First-principles data

Zr₃VP₄ (space group #156) was studied in hybrid DFT (HSE06), where its theoretical bandgap energy equals 0.00 eV.
Within DD-RSH-CAM, Bi2STeBr2 (space group P3m1) is found to have a theoretical bandgap energy of 1.76 eV.
Within r²SCAN+SOC, Cu2In (space group P4/nmm) is found to have a theoretical bandgap energy of 0.00 eV.
KNa₂Au₃SbP (space group #160) (+1.6% (0001) biaxial strain, out-of-plane dimension fixed) was studied in hybrid DFT (HSE06), where its theoretical bandgap energy equals 0.95 eV.
Within mBEEF, FeNiSi2 (space group P4/mmm) is found to have a theoretical bandgap energy of 0.00 eV.
Within optB88-vdW, HfSn₂S₄Se₂ (space group #8) (biaxially strained by +2.4% in the (001) plane) is found to have a theoretical bandgap energy of 0.31 eV.
Within DFT (r2SCAN), Ru₅Si (space group #65) is found to have a theoretical bandgap energy of 0.00 eV.
Within v2-sregTM, Zr2N2Se (space group P63/mmc) (+1% biaxial strain in the (0001) plane) is found to have a theoretical bandgap energy of 0.51 eV.
CN (space group #58) (biaxially strained by -3% in the (010) plane) was studied in mBEEF, where its theoretical bandgap energy equals 4.46 eV.
AgCuAl (space group #107) was studied in DFT (r2SCAN) (remark: doubtful: it relaxed to a cell whose proportions differ from the given one's by over 8%), where its theoretical bandgap energy equals 0.00 eV.
Within r²SCAN+SOC, TaNbGa2 (space group Pm) is found to have a theoretical bandgap energy of 0.00 eV.
GeSi₃ (space group #160) was studied in DFT-PBEsol, where its theoretical bandgap energy equals 0.41 eV.